Calculated properties

formula	space group	case	theory	remark	result
hexagonal La2O3	P-3m1	Ti on La's site, charge +2, spin 1/2, about Cs symmetry, nucleus: Ti with 4 O at 1.82 to 1.84 Å, part of the defect, 3.32 Å from the atom with the most spin	DD-PBE0 on HSE06 geometries	transition-metal guests' couplings missed their lab check	A_iso(⁴⁷Ti) 0.74 MHz; dipolar hyperfine constant T for ⁴⁷Ti (A∥ = a_iso + 2T) -0.10 MHz
elementary step Hf(NH)F2* → HfNF2* + H* at the Hf/N-terminated (100) surface of HfN	-	-	optB88-vdW//rev-vdW-DF2	the same calculation in rev-vdW-DF2 missed its lab check; the barrier may be too low, as DFT didn't follow the whole path	activation energy from the adsorbed reactant 1.05 eV
MgCl2(s)	R-3m	etch reaction MgCl2(s) + CH3COOH(g) → MgCl(CH3COO)(g) + HCl(g)	HSE06-D3(BJ)//r²SCAN+rVV10	only r2SCAN+rVV10 has a lab check's verdict	overall reaction energy per atom removed 2.55 eV
a-In–Ga–Zn–O with cation ratio In:Ga:Zn = 1:4:1	-	O atom (bonded to 1 In, 2 Ga and 1 Zn; 3.30 Å from the defect) at interstitial H (charge +1; as a hydroxyl; nearest metals Zn at 2.4 Å, Ga at 2.6 Å, In at 2.7 Å, Ga at 2.9 Å and Ga at 3.3 Å)	LAK on r²SCAN geometries	such values missed their lab check; a learned potential made the glass	NQCC C_Q for ¹⁷O 1.63 MHz
wurtzite gallium(III) nitride	-	fluorine–aluminum complex (F_N–Al_Ga), charge +1, spin 1/2, about Cs symmetry, nucleus: Ga with 3 N at 1.89 to 1.91 Å, 3.4 Å from the atom with the most spin, mean of 2 alike	HSE	this charge is never the stable one; the isotropic part lacks core polarization	A_iso(⁶⁹Ga) 104 MHz; dipolar hyperfine coupling T(⁶⁹Ga) (A∥ = A_iso + 2T) 14.1 MHz
4H-silicon carbide	-	nitrogen–magnesium complex (N_C–Mg_Si), 4H polytype, -1 charge state, Si site with 4 C neighbors at 1.88–1.89 Å and C site with 4 Si neighbors at 1.88–1.90 Å	r²SCAN	-	mean Bader charge on 2 Si atoms at 4.0 Å from the defect centre 2.75 e
w-Al0.75Sc0.25N with 6.25% Si and 2.08% compensating vacancies on the cation sublattice	-	film orientation (0001), biaxial strain -3%, one Al32Sc12Si3N48 SQS, switching path: uniform, via layered hexagonal	HSE06 on r²SCAN+rVV10 geometries	not checked against measurements	ferroelectric switching barrier 490.2 meV per formula unit
(0001)-oriented beta-Si3N4 with surface concentrations of 6.0 NH2/nm2 and 6.0 NH/nm2	-	reaction N-Ti(NMe2)3* + N2H4 → N-Ti(NMe2)2(NHNH2)* + HNMe2 (co-reactant's ligand exchange; following N-H* + Ti(NMe2)4 → N-Ti(NMe2)3* + HNMe2; the grafted Ti is bonded to one NH of the surface), calculated in a cell of 1.50 square nanometers	HSE06-D3(BJ)//r²SCAN+rVV10 with a CCSD(T) cluster correction	not checked against measurements	adsorption energy E_ads of the reactant (negative = exothermic) -0.68 eV; reaction energy with reactants and products at infinite separation 0.00 eV; E(adsorbed products before desorption) − E(separated reactants) 0.03 eV; energy cost of releasing the product molecule from the surface into the gas phase -0.03 eV
bare tetragonal SrTiO3(001), TiO2-ended	-	ordered monolayer of the sulfonic acid C6H6O3S (R-SO3H → RSO3* + H*, R = phenyl, H* on a surface anion)	optB88-vdW on rev-vdW-DF2 geometries	this kind of calculation missed its lab check	packing density with the lowest energy per molecule among 2.2, 3.3 and 4.95 3.30 molecules/nm²
porous low-k organosilicate glass (SiCOH) with two methyl groups per three Si atoms (simulated as Si27C18O45H54)	-	reaction Si-O + H2S → Si-SH + H-O of one molecule with one Si-O bond, one typical bond, r = 1.62 Å, θ(Si–O–Si) = 141°, nearest neighbors of attacked Si: 3 O and 1 C, of leaving O: 2 Si	r²SCAN+rVV10	the glass is a bond-switching model	ZPE correction to the energy of the reactant complex (relative to the isolated molecule and pristine glass) 0.03 eV; ΔE_ZPE for the reaction (starting from the free gas and the empty glass) 0.12 eV
clean Ir(111) surface	-	band of the rock of CH3 bonded to C (mixed with the twist of CH2 bonded to C and Ir; the higher in wavenumber of 2 such; one mode per cell) at the reacting site before the step Et* + H* → C2H6 (earlier: C2H6 dissociates at a bond to H), cell covering 1.0 square nanometres	GGA-PBEsol	not checked against measurements	IR band intensity per simulation cell (electric field along the surface normal) 0.0 km/mol
TiO2 (rutile phase, 16-f.u. supercell, 1 O replaced with S)	-	stress-free, space group Fmm2, the ideal rutile cell's axes a ≤ b	GGA-PBEsol	not checked against measurements; the rutile cell can't hold a distortion that may lower it; undoped rutile TiO2 comes out much too soft; includes local shifts around the defects	mean Ti polar displacement ⟨ua⟩ 0.017 Å; site-averaged Ti polar displacement δb 0.017 Å; site-averaged Ti polar displacement δc 0.000 Å
interstitial C near the interface of SiO2 on 4H-SiC(11-20)	-	4.6 Å into the amorphous SiO2 from interface 2, bonded to 1 O + 1 Si at charge +2, bonded to 1 O + 2 Si at charge -2	r²SCAN	one site in one model; includes a wider rearrangement of the stack; not converged with the cell's size; the same calculation in HSE06 missed its lab check	E(0/-1) − EV in terms of the 4H-SiC valence band edge 2.12 eV
amorphous Ga-Zn oxide (Ga:Zn = 5:1)	-	O atom (bonded to 3 Ga at 1.83 to 1.98 Å) (the lower in coupling of 2 such), defect-free, quenched sample 7	r²SCAN with semicore states	such values missed their lab check; a learned potential made the glass	NQCC C_Q for ¹⁷O 5.28 MHz
copper dialuminide	#140	Ar on Al's site near Al on Cu's site	RPBE + defect scattering theory	not checked against measurements	Tr(Δρ0)/(3c) (c → 0) 11.7 μΩ cm per at.%
SiH3SiH2 adsorbed at Ni/Si-terminated NiSi(111) with 0.6 nm⁻² of pre-adsorbed iPr-dad	-	1.54 nm² cell, iPr-dad: 1,4-diisopropyl-1,4-diazabutadiene	RPBE//rev-vdW-DF2	the same calculation in rev-vdW-DF2 missed its lab check on clean surfaces; the clean surface's cell may differ in width	shift in adsorption energy vs. the clean surface (positive if weaker) 0.04 eV
gas-phase dissociative electron attachment e⁻ + AlMe2(CH2SiMe3) → AlMe2 + CH2SiMe3⁻	-	-	CCSD(T)//ωB97X-D3(BJ)	not checked against measurements	thermochemical threshold at 0 K 2.71 eV
a-GeSe2	-	one Kr atom, TS geometry at one supercell's bottleneck, centred 2.23 Å from the nearest atom of the empty host, with a closest Kr–Se contact of 3.14 Å	r²SCAN+rVV10	a learned potential made the glass	highest harmonic normal-mode frequency of the gas species with the glass network fixed 120 cm⁻¹; guest harm. vib. freq. (2nd highest, glass fixed) 90 cm⁻¹
tetragonal germania	-	manganese on the germanium site, charge 0, spin 3/2, about D2h symmetry, nucleus: Ge with 6 O at 1.87 to 1.91 Å, 2.87 Å from the atom with the most spin, mean of 2 alike	HSE	-	CQ(⁷³Ge) 17.5 MHz; quadrupolar asymmetry parameter ηQ 0.84; net unpaired spin inside the atomic Voronoi polyhedron 0.006 electrons; s-projected spin magnetization within the atom's PAW sphere 0.005 electrons; p-orbital spin population in the atom's PAW sphere 0.004 electrons
reaction Ru(C6H6)(tmm)* → Ru(C6H6)* + tmm* on Ru(0001) precovered with 3.1 tmm per nm²	-	1.59 nm² cell, tmm: trimethylenemethane	RPBE//rev-vdW-DF2	only an estimate, as no saddle converged	TS energy vs. gas-phase reactant 7.77 eV
bare monoclinic HfO2(-111)	-	etch step *OH + *OH → *O + H2O(g) (H2O forming from OH and a neighbouring OH; once the site has reacted with 2 HF), 1.31 nm² cell	r²SCAN+rVV10	not checked against measurements; other bonds change too; the initial surface may have a lower form; the reference surface relaxed to a lower form	reaction energy including product desorption 3.15 eV; reaction energy to separated products at the most favourable site found 1.56 eV
bare Cu(100) surface	-	ordered monolayer of the carboxylic acid C7H5F9O2 (R-COOH → RCOO* + ½ H2, R = 1H,1H,2H,2H-perfluorohexyl), 2.63 molecules/nm², 1 per cell	r²SCAN+rVV10 on rev-vdW-DF2 geometries	this kind of calculation missed its lab check; such changes were mostly too negative	ΔΦ 0.04 eV
gaseous MnCp(CO)(CNMe)	-	name: carbonyl(cyclopentadienyl)(methyl isocyanide)manganese	binary-encounter-Bethe (BEB) theory on Hartree-Fock orbitals with an ωB97M-V threshold	not checked against measurements; a ground state's spin is unsure	total electron impact ionisation cross-section at 50 eV 21.1 Å²; total electron impact ionisation cross-section at 70 eV 22.8 Å²; total electron impact ionisation cross-section at 100 eV 22.7 Å²; total electron impact ionisation cross-section at 200 eV 18.7 Å²; total electron impact ionisation cross-section at 500 eV 11.4 Å²; total electron impact ionisation cross-section at 1000 eV 7.03 Å²
gas-phase conversion of Ru(NH2)Cl3 to Ru(NH2)2Cl2 via protonolysis by NH3 with release of HCl	-	-	ωB97X-D3(BJ)	-	Ru–Cl interatomic distance for the bond that reacts in the first reactant 2.23 Å; MBO of the reacting Ru–Cl bond in reactant 1 1.04; Ru partial charge in the first reactant (Hirshfeld scheme) 0.54 e; length of the reacting H–N bond in the second reactant 1.01 Å; Mayer bond order of the reacting H-N bond in the second reactant 1.00
SiH2Cl2(ads) → SiHCl2(ads) + H(ads) on Si-terminated PtSi(011), axes b < a < c, at an Cl precoverage of 6.3 nm⁻²	-	1.58 nm² of surface per periodic cell	r²SCAN+rVV10//rev-vdW-DF2	not checked against measurements; the surface itself rearranges	ΔrE for separately adsorbed species 0.01 eV
m-zirconium dioxide	-	nitrogen–fluorine complex (N_O–F_O), charge +1, spin 1/2, on the O site with 3 Zr at a mean 2.09 Å and the O site with 3 Zr at a mean 2.09 Å, about C1 symmetry, nucleus: O with 3 Zr at 2.06 to 2.15 Å, 2.87 Å from the atom with the most spin	r²SCAN on HSE06 geometries	this charge is never the stable one; the sign means little, as η is near 1	e²qQ/h for ¹⁷O -0.35 MHz
hydroxylated α-cristobalite SiO2(101) (single silanols, 4.9 OH/nm²)	-	band of the Ru-O stretch of OH bonded to Ru (mixed with the skeletal bend at C bonded to O and Ru; skeletal bend at Ru bonded to two C and three O; one mode per cell) at the reacting site after the step O-Ru(C5H5)(CO)2* + H2O → O-Ru(OH)(CO)2* + CpH (earlier: RuCpEt(CO)2 binds at O-H and loses Et as C2H6), cell covering 1.6 square nanometres	rev-vdW-DF2	the product may have lower forms	avg. bond length (stretching bonds) 2.048 Å
(Li, Ti)-codoped w-GaN with Li on 8.33% and Ti on 16.7% of cation sites	-	relaxed lattice parameters and positions (zero stress), one Ga36Ti8Li4N48 SQS, no configurational averaging	r²SCAN+rVV10	-	mean Born effective charge of N, ⊥ c -2.72 e; mean Born effective charge of nitrogen parallel to the c axis -2.87 e
amorphous In-Ga-Zn oxide (In:Ga:Zn = 5:1:6)	-	O atom (bonded to 1 Ga and 2 Zn at 1.79 to 1.97 Å), defect-free, quenched sample 6	r²SCAN with semicore states	such values missed their lab check; a learned potential made the glass	NQCC C_Q for ¹⁷O 4.33 MHz
gas-phase dissociation Mg(NH2)(NEt2) → Mg(NEt2) + NH2	-	-	CCSD(T)//ωB97X-D3(BJ)	not checked against measurements	BDE at 0 K 3.67 eV
rock-salt PbSe	Fm-3m	In on Pb's site, in the growth that favours it most, with chemical potentials relative to the elements of 0 eV for In and -0.03 eV for Pb	r²SCAN+rVV10 with HSE06 band edges	not checked against measurements	formation energy at the VBM for charge state +1 -0.10 eV; formation energy at the VBM for charge state -1 1.05 eV; defect formation energy with EF halfway between the VBM and CBM 0.26 eV
hafnium orthosilicate	#141	rhodium on the silicon site	DD-RSH-CAM	-	distance between Rh and its nearest neighbor O in the -4 charge state 1.98 Å; distance of the Rh atom from the lattice site, charge -4 0.85 Å; distance between Rh and its nearest neighbor O in the -5 charge state 1.97 Å; distance of the Rh atom from the lattice site, charge -5 0.90 Å